crystal; case; theory; remark; result
gadolinium-doped wurtzite AlN (16.7% of cation sites); fully relaxed, single Al₄₀Gd₈N₄₈ SQS; DFT (LDA); the same calculation in r2SCAN+rVV10 missed its lab check; square of the thickness-mode electromechanical coupling factor kt 9.3 %
In-Ga-Zn oxide (amorphous, 1:4:1 metal atomic ratio); "Ga atom (bonded to 5 O; to 6 O without the defect; 2.27 Å from the defect) at an O vacancy (charge +2; the missing O was bonded to 1 In and 2 Ga; nearest metals Ga at 2.1 Å, Ga at 2.3 Å, Ga at 2.5 Å, In at 2.9 Å and Ga at 2.9 Å)"; HSE06 on r2SCAN geometries; "such values missed their lab check; a learned potential made the glass"; ⁷¹Ga quadrupolar coupling constant C_Q 8.1 MHz
the gas-phase dissociative ionization e⁻ + TeHF → TeF + H⁺ + 2 e⁻; -; CCSD(T)//ωB97X-D3(BJ); not checked against measurements; 0 K thermochemical threshold energy 16.23 eV
a free-standing (101) film of 6 cation layers cut from polar orthorhombic (Pca21) HfO2; polar axis c, with 1 × (F⁻ added on the positive face and O replaced by F on the negative face) per 36 Å² cell; r2SCAN+rVV10; not checked against measurements; "average bond length d_avg in cation layer 1 counted from the face on the positive side of the polarization 2.049 Å; average bond length d_avg in cation layer 2 counted from the face on the positive side of the polarization 2.138 Å; average bond length d_avg in cation layer 3 counted from the face on the positive side of the polarization 2.131 Å; average bond length d_avg in cation layer 4 counted from the face on the positive side of the polarization 2.132 Å; average bond length d_avg in cation layer 5 counted from the face on the positive side of the polarization 2.129 Å; average bond length d_avg in cation layer 6 counted from the face on the positive side of the polarization 2.046 Å"